Simulation summary

Compound	Space group	Functional	Remark	Highest optical phonon frequency at Γ [cm^-1]
stibnite Sb₂S₃	-	r2SCAN+rVV10	without LO-TO splitting	343
AlPO₄	P2₁, monoclinic	r2SCAN	without LO-TO splitting	1264